According to PBE0@PBE, an ultrathin sheet of HfSSe (space group P3m1) (N = 2 layers) has a calculated band gap Eg of 2.12 eV.
According to r2SCAN, TaW2N3 (space group Pm) has a V/N of 10.4 Å³ per atom.